Calculated properties

formula; space group; case; functional; remark; result
FeOBr; P2/c; point defect Va_Br^{0}, supercell size: 24 atoms; SOGGA; doubtful; "net μ_spin per cell 0.009 μ_B; largest on-site spin moment 3.616 μ_B"
ScO (scandium oxide); R-3m; (11-20) surface plane, 13.1 Å slab; rev-vdW-DF2; doubtful: it includes the strain energy of another functional's geometry; surface energy γ 1.3 J/m²
Hg4Zn2Se3Te3; Pm; Sb substituting for Te (next to 4 Hg), 1 in 6; r²SCAN0; -; calculated E_LUMO − E_HOMO 0.000 eV
La3Pt2In3; P-62m; (10-10) surface, 20.2 Å film; GGA-PBEsol; -; electron work function 2.9 eV
Sr-Zn-Ga compound Sr4Zn3Ga; Pmm2; point defect Ga_i^{0}, supercell size: 32 atoms; r²SCAN+SOC; -; D(E) averaged from about 0.4 eV below to about 0.4 eV above EF 0.730 states/eV per atom
L12 TaRh3; Pm-3m; Pd substituting for Ta, 1 in 8; r²SCAN; -; ΔE_sub 3.4 eV
Pt-Ag-Cu compound PtAgCu3; I4mm; point defect Ag_Pt^{0}, 25 atoms per supercell, pure elements as reference; GGA-PBEsol; -; ΔEf 0.2 eV
Sc-Au-Cu-Ga compound ScAuCuGa; F-43m; (110) surface plane, 6.7 Å slab; r²SCAN+SOC; -; electron work function 4.1 eV
Ti4NiAl7; Immm; neutral Al vacancy (next to 6 Al, 2 Ni and 4 Ti), 36-atom cell; r²SCAN; -; "average outward displacement of the defect's nearest neighbors -0.016 angstrom; maximum displacement of a host atom from its unrelaxed position 0.140 angstrom"
Ga3AlP4; I-42m; Sn substituting for P, 1 in 16; r²SCAN; -; "unit-cell parameter a 5.476 angstrom; lattice parameter c 11.10 angstrom; doped-site bond distance d_avg, averaged over the 4 nearest neighbours 2.574 angstrom; ΔV_atom/V_atom 2.274 %"
LaYS2 (lanthanum yttrium sulfide); R-3m; (11-20) surface plane, 5.9 Å slab; HSE; doubtful: it includes the strain energy of another functional's geometry; surface energy γ 1.0 J/m²
Au-Ag-Sn compound Au5Ag6Sn; Immm; (001) surface plane, 12.3 Å slab; PET-MAD-S 1.6 (machine-learned potential); -; surface energy γ 1.1 J/m²